| formula | space group | case | functional | remark | result |
|---|---|---|---|---|---|
| CaAu2SiSe4 | I222 | - | PET-OMat-S+D3(BJ) (machine-learned potential) | - | energy of formation -0.62 eV/atom |
| β-strontium cyanamide | - | point defect As_N, 1 out of 16 | HSE06 | - | calculated widest gap near the Fermi level 3.783 eV; calculated gap between filled and empty levels 3.783 eV |
| LiZr3 | I4/mmm | Hf substituting for Li, 1 in 8 | LDA | - | density of states within about 0.4 eV of the Fermi level 1.104 states/eV per atom |
| LiSc2RuO6 | P21/c | Zr substituting for Sc, 1 in 8 | HSE06 | not the ground state; doubtful | calculated widest gap near the Fermi level 1.226 eV |
| Zr2TiMo3N6 | P312 | point defect S_N, 1 out of 18 | HSE06 | doubtful: the cells may differ in a second way, such as a distortion that only some of them made, so their differences needn't come from the stated change | density of states within about 0.4 eV of the Fermi level 0.216 states/eV per atom |
| Na2SVO4F3 | P-1 | - | HSE06 | - | calculated gap between filled and empty levels 3.321 eV; largest spin moment on one atom 1.641 μB |
| Y2FeIr4P3 | C222 | point defect Co_Ir (site 2 of 3), 1 out of 12 | r2SCAN | - | lattice constant a 5.697 Å; lattice constant b 5.704 Å; lattice constant c 9.802 Å; mean distance from the doped site to its 4 nearest neighbours 2.330 Å; change in volume per atom -0.768 % |
| Sc5Sb4Se | Immm | - | PBEsol | - | energy of formation -1.13 eV/atom |